At the r2SCAN meta-GGA level, RhPTe [P2_13, #198] shows an occupation n_5p per Te atom of 3.9 and a tellurium 5p band centre (filled states only, valence band top at zero) of -3.83 eV.
According to r2SCAN meta-GGA, Pd7GeAs2 [I4/mmm, #139] has an occupation n_4s per As atom of 1.6, an occupied As 4s band center relative to the Fermi level of -12.34 eV, an occupation n_4p per As atom of 3.5 and an occupied As 4p band center relative to the Fermi level of -4.96 eV.
According to r2SCAN meta-GGA, Tm4Zn5Ge6 [Cmc21] has an occupation n_5d per Tm atom of 2.3, an occupied Tm 5d band center relative to the Fermi level of -3.32 eV, an occupation n_3d per Zn atom of 9.9, an occupied Zn 3d band center relative to the Fermi level of -8.12 eV, an occupation n_4s per Ge atom of 1.5 and an occupied Ge 4s band center relative to the Fermi level of -9.31 eV.
At the r²SCAN+U level, Co2Pd2O7 [Fd-3m, #227] shows an occupation n_3d per Co atom of 7.1, an occupied Co 3d band center relative to the Fermi level of -3.05 eV, an occupation n_4d per Pd atom of 7.8, an occupied Pd 4d band center relative to the Fermi level of -4.06 eV, an occupation n_2p per O atom of 4.8 and an occupied O 2p band center relative to the Fermi level of -3.39 eV.
At the r²SCAN+rVV10 level, C6H16N2O10Te2V2 [P-1, #2] shows an occupation n_5p per Te atom of 1.8 and a tellurium 5p band centre (filled states only, valence band top at zero) of -4.01 eV.
At the r2SCAN meta-GGA level, Sc6PdIn5 [Cmmm] shows an occupation n_5p per In atom of 2.5 and an occupied In 5p band center relative to the Fermi level of -2.44 eV.
At the r2SCAN meta-GGA level, Rh2SnGe [P2_1/c, #14] shows an occupation n_4s per Ge atom of 1.4, an occupied Ge 4s band center relative to the Fermi level of -9.11 eV, an occupation n_4p per Ge atom of 2.6 and an occupied Ge 4p band center relative to the Fermi level of -3.76 eV.
At the r2SCAN meta-GGA level, LaRh2P2 [P4/nmm, #129] shows an occupation n_5d per La atom of 2.3, an occupied La 5d band center relative to the Fermi level of -3.10 eV, an occupation n_4f per La atom of 0.2, an occupied La 4f band center relative to the Fermi level of -2.18 eV, an occupation n_4d per Rh atom of 8.3 and an occupied Rh 4d band center relative to the Fermi level of -3.26 eV.
At the r²SCAN+rVV10 level, K2NaLuP2 [Ibam, #72] shows an occupation n_3p per K atom of 6.0, a potassium 3p band centre (filled states only, valence band top at zero) of -14.51 eV, an occupation n_5d per Lu atom of 2.1, an occupation n_4f per Lu atom of 14, a lutetium 4f band centre (filled states only, valence band top at zero) of -3.99 eV and an occupation n_3p per P atom of 4.4.
At the r²SCAN+rVV10 level, YZrSb [P4/nmm, #129] shows an occupation n_4d per Y atom of 2.2, an occupied Y 4d band center relative to the Fermi level of -2.05 eV, an occupation n_4d per Zr atom of 3.2, an occupied Zr 4d band center relative to the Fermi level of -1.55 eV, an occupation n_5s per Sb atom of 1.4 and an occupied Sb 5s band center relative to the Fermi level of -10.11 eV.
According to r²SCAN+rVV10, Al2Si2O5(OH)4 [Cc, #9] has an occupation n_3p per Al atom of 0.7, an aluminum 3p band centre (filled states only, valence band top at zero) of -3.74 eV, an occupation n_1s per H atom of 0.3, a hydrogen 1s band centre (filled states only, valence band top at zero) of -5.49 eV, an occupation n_3p per Si atom of 0.9 and a silicon 3p band centre (filled states only, valence band top at zero) of -5.00 eV.
According to r2SCAN meta-GGA, ZrNb6Sn6 [P6/mmm, #191] has an occupation n_5p per Sn atom of 2.7 and an occupied Sn 5p band center relative to the Fermi level of -3.07 eV.
According to r2SCAN meta-GGA, Ta5MnRu6 [Immm, #71] has an occupation n_5d per Ta atom of 3.8, an occupied Ta 5d band center relative to the Fermi level of -3.82 eV, an occupation n_3d per Mn atom of 5.5, an occupied Mn 3d band center relative to the Fermi level of -3.31 eV, an occupation n_4d per Ru atom of 7.3 and an occupied Ru 4d band center relative to the Fermi level of -3.62 eV.
At the r2SCAN meta-GGA level, SrCaIr2 [Amm2] shows an occupation n_5d per Ir atom of 8.3 and an occupied Ir 5d band center relative to the Fermi level of -2.59 eV.
According to r²SCAN+rVV10, YbIn2Se4 [Cccm, #66] has an occupation n_5d per Yb atom of 1.4, an occupation n_4f per Yb atom of 13.9, an ytterbium 4f band centre (filled states only, valence band top at zero) of -0.05 eV, an occupation n_5s per In atom of 1.0, an indium 5s band centre (filled states only, valence band top at zero) of -7.11 eV and an occupation n_5p per In atom of 1.5.
According to r2SCAN meta-GGA, Mg3RuPd2Sn3 [P-62m] has an occupation n_4d per Ru atom of 7.7, an occupied Ru 4d band center relative to the Fermi level of -2.30 eV, an occupation n_4d per Pd atom of 9.5, an occupied Pd 4d band center relative to the Fermi level of -3.32 eV, an occupation n_5s per Sn atom of 1.5 and an occupied Sn 5s band center relative to the Fermi level of -7.84 eV.